Simulation summary

Crystal & Space group & System & Theory & Remark & Result \\
\hline
gaseous S(NEt2)2 & - & name: bis(diethylamido)sulfur & binary-encounter-Bethe (BEB) theory on Hartree-Fock orbitals with an ωB97M-V threshold & not checked against measurements & total electron-impact ionization cross section at 10 eV 0.491 Å²; total electron-impact ionization cross section at 12 eV 1.41 Å²; total electron-impact ionization cross section at 15 eV 3.63 Å²; total electron-impact ionization cross section at 20 eV 9.70 Å²; total electron-impact ionization cross section at 30 eV 19.1 Å²; total electron-impact ionization cross section at 50 eV 27.2 Å² \\
Ge(111), with one H on each top Ge atom & - & etch step (*Ge)GeH2(OH) → *GeH + GeH(OH)(g) (GeH(OH) leaving), 1.25 nm² cell & HSE06-D3(BJ)//r²SCAN+rVV10 with a CCSD(T) cluster correction & r2SCAN+rVV10 missed its lab check on barriers & activation barrier 1.81 eV; overall barrier (largest rise from any state to a later one, desorption included) 1.81 eV \\
rhombohedral LaAlO3 & R-3c & Co on Al's site, charge 0, atom: Al with 6 O at 1.89 to 1.91 Å, 3.8 Å from the defect & PBEsol ΔSCF on r²SCAN geometries & such values missed their lab check, which had only other elements & core-level Al 2p binding-energy shift (relative to the perfect crystal) 0.03 eV \\
reaction Rh(hfac)(CO)2(g) + 1/2 CH3OH(g) → Rh(s) + 1/2 Hhfac(g) + CF3CHO(g) + 1/4 C2H4(g) + 5/2 CO(g) & - & Hhfac: hexafluoroacetylacetone (enol), hfac: hexafluoroacetylacetonate & RPBE//rev-vdW-DF2 & this method missed its lab check, putting depositions too far uphill & electronic reaction energy 2.20 eV; reaction free energy with each gas at 1 bar (200 °C) -0.12 eV; reaction free energy with each gas at 1 bar (300 °C) -0.56 eV; reaction free energy with each gas at 1 bar (400 °C) -0.99 eV \\
MoN & Pnma, #62 & magnesium diffusion via vacancies, substituting for Mo, with an Mo vacancy partner, cell setting b < c < a, rich conditions bounded by the elemental phases or by spontaneous vacancy formation, other compounds neglected & RPBE on r²SCAN geometries & the same calculation in r2SCAN missed its lab check; the perfect host can distort, which makes this less sure; a structure wasn't relaxed in its final electronic state; diffusion in real samples may be far faster & activation energy of diffusion with equilibrium vacancies (Mo-rich) 3.04 eV; activation energy of diffusion with equilibrium vacancies (N-rich) 2.60 eV \\
a-SiO$_{2}$ with 4.1 surface OH sites per nm² & - & band of the torsion of OH bonded to Hf (one mode per cell) at the reacting site before the step O-H* + O-Hf(OH)3* → (O)2Hf(OH)2* + H2O (earlier: HfCl4 binds at O-H and loses Cl as HCl, then H2O replaces the grafted group's Cl with OH, releasing HCl (three times)), cell covering 1.5 square nanometres & rev-vdW-DF2 & not checked against measurements; one small patch, and a learned potential made the glass; less sure, as it couples to atoms that were held & infrared intensity (per cell, field normal to the surface) 0.9 km/mol \\
a-InGaZnO (In:Ga:Zn = 2:1:3) & - & O atom (bonded to 3 In and 1 Zn; 3.66 Å from the defect) at an O vacancy holding one H (charge -1; as H on metal; the missing O was bonded to 2 In, 1 Ga and 1 Zn; nearest metals In at 1.8 Å, In at 2.2 Å, Ga at 2.4 Å, Zn at 2.8 Å and Zn at 3.4 Å) & r²SCAN & such values missed their lab check; a learned potential made the glass; it may ionize in a larger cell; metals trap two of the electrons, and in HSE06 such forms are almost never as stable as charge +1; includes a lasting rearrangement of the glass & quadrupole coupling C_Q of ¹⁷O 2.56 MHz; field-gradient asymmetry η 0.73 \\
second Si–N cleavage intermediate of SiF$_{3}$-N(SiH$_{3}$)$_{2}$ (SiN_x cluster model) in aqueous medium with HF as the attacking reagent & - & 6 further explicit waters, etchant at 1 mol/L, associative path; at this point: adduct & B3LYP-D4/C-PCM & - & Si-N distance (bond to the leaving group) 1.811 Å; Si-O distance (new bond) 1.907 Å; angle between the new bond and the bond to the leaving group 89 degrees \\
Si(111), with one H on each top Si atom, then modified (added HF: 3.5 per nm²) & - & recoil ejection of SiH2F from the surface, kick along the outward normal to the group SiH2F as a whole, which has 1 Si-Si bond to the surface and whose Si lies 0.64 Å below the highest atom, 1.15 nm² cell at 0 K & HSE06 on r²SCAN geometries & the same calculation in r2SCAN missed its lab check on differences between elements' cohesive energies & frozen-atom removal energy (to take neutral SiH2F far away with every atom frozen) 3.00 eV \\
ZnO & - & substitutional palladium impurity at the zinc site, charge -1, spin 1/2, about Cs symmetry, nucleus: O with 3 Zn at 1.93 Å and 1 Pd at 2.31 Å, 2.31 Å from the atom with the most spin & HSE06 & - & net p spin on the atom (in its PAW sphere) 0.056 electrons \\
amorphous HfO$_{2}$ surface with OH at an areal density of 6.7 nm⁻² & - & Hf atom (in C7H12HfNO; bonded to N, O and 5 C, and to 2 O of the surface) of the adsorbed product of the step O-Hf(C5H5)(NMe2)2* + H2O → O-Hf(C5H5)(NMe2)(OH)* + HNMe2 (earlier: HfCp(NMe2)3 binds at O-H and loses NMe2 as HNMe2), adsorbate coverage of 0.84 per nm² & r²SCAN+rVV10 & one small patch, and a learned potential made the glass; the product may have lower forms & bond length Hf-N 2.08 Å; bond length Hf-O 2.09 Å; shortest bond length Hf-C 2.52 Å; longest bond length Hf-C 2.56 Å; shortest bond length Hf-O (to the surface) 1.93 Å; longest bond length Hf-O (to the surface) 2.37 Å \\
Gd-doped polar orthorhombic HfO$_{2}$ (Pca2₁) with Gd on 12.5% of cation sites and charge-compensating vacancies on 3.12% of O sites & - & (001) film, +2% biaxial strain, Hf$_{28}$Gd$_{4}$O$_{62}$ SQS cell, homogeneous polarization switching via Pbcm with O crossing the cation planes & HSE06 on r²SCAN+rVV10 geometries & 4f levels left out & theoretical band gap (at the transition state) 4.85 eV \\
Ru(MeCp)2 adsorbed on Ru(0001) precovered with 7.5 NH per nm² & - & 1.59 nm² of surface per periodic cell & optB88-vdW//rev-vdW-DF2 & the same calculation in rev-vdW-DF2 missed its lab check on clean surfaces; the layer has a lower arrangement that the search missed; it binds differently on the clean surface & change in adsorption energy from the clean surface (positive if weaker) 0.13 eV \\
gaseous CuCp(NH3) & - & name: ammine(cyclopentadienyl)copper & G0W0@ωB97X-D3(BJ)//ωB97X-D3(BJ) & not checked against measurements & binding energy of occupied level 7 (counted from the highest, with levels of like energy grouped) 12.7 eV; binding energy of occupied level 8 (counted from the highest, with levels of like energy grouped) 14.0 eV; binding energy of occupied level 9 (counted from the highest, with levels of like energy grouped) 16.5 eV; binding energy of occupied level 10 (counted from the highest, with levels of like energy grouped) 16.9 eV; binding energy of occupied level 11 (counted from the highest, with levels of like energy grouped) 18.3 eV; binding energy of occupied level 12 (counted from the highest, with levels of like energy grouped) 21.3 eV \\
hydrogen interstitial (H_i) in a-In-Ga-Zn-O with In:Ga:Zn = 4:1:1 & - & 174-atom supercell, sample 7 & HSE06 (relaxed in HSE06) + transition-state theory with r²SCAN prefactors & a learned potential made the glass; the activation energy is too high, to judge by measurements; corrected for the glass's own relaxation & log10 of the defect's diffusivity in cm²/s (charge +1, at 100 °C) -14.1; log10 of the defect's diffusivity in cm²/s (charge +1, at 200 °C) -11.5; log10 of the defect's diffusivity in cm²/s (charge +1, at 300 °C) -9.8; log10 of the defect's diffusivity in cm²/s (charge +1, at 400 °C) -8.7 \\
free-standing (101)-oriented anatase TiO$_{2}$ film (I41/amd, 6 cation layers thick) & - & 2×1 cell, bare faces, 1 lanthanum in place of titanium and 1 fluorine in place of oxygen per 39 Å² cell, dopants in the second cation layer & one-shot HSE06 on r²SCAN+rVV10 orbitals and geometries & not checked against measurements; one-shot gaps come out too wide in this compound; the k-mesh can miss a band edge & electron affinity (face near the dopants) 3.61 eV; electron affinity (far face) 4.26 eV; theoretical band gap (counting any surface states) 4.10 eV \\